Simulation summary

r2SCAN, of the electrons alone, at long wavelengths run on CuScSe₂ (space group No. 156) finished: refractive index n = 3.251, optical anisotropy Δn = 0.084
r2SCAN+U+rVV10 run on AgBr₃Mn (space group No. 148) finished: magnetization M = 0.00 Bohr magnetons per atom
r2SCAN+rVV10 run on Ti2TcCu (space group Fm-3m) finished: formation energy = -0.34 eV/atom
DFT-PBE run on H₅LiTi₂ (space group No. 156) finished: volume = 8.0 Å^3/atom
DFT-HSE06 run on AsBeNa (space group No. 187) finished: calculated E_g (direct) = 2.05 eV
r2SCAN+rVV10 run on BrF₃Ge₂ (space group No. 164) finished: density ρ = 4.23 g/cm3, crystal binding energy relative to isolated atoms = 3.81 eV/atom
DFT-r2SCAN run on HK₂NbO₄ (space group No. 9) (remark: without LO-TO splitting) finished: ω_max(Γ) = 3571 1/cm
r2SCAN+rVV10 run on ZrCl3 (space group C2/m) finished: volume = 25.5 Å^3/atom